Calculated properties

When wurtzite MgTe(10-10) [P63mc, #186] (t_film = 7.9 Å) is calculated with GGA-PBEsol, the electron affinity is 3.4 eV. When a 2D form of Al2SeS [R3m, #160] (2-layer stack) is calculated with HSE03 (remark: doubtful), the electron affinity is 3.9 eV.